DFT results

RPBE//rev-vdW-DF2 run on CH₃CH₂OH* dissociation to CH₃CH₂O* + H* on F/Rh(111) with 9.9 F atoms/nm², A = 1.01 nm² (remark: not checked against measurements) finished: surface reaction energy ΔE, each adsorbate in its own cell = 1.10 eV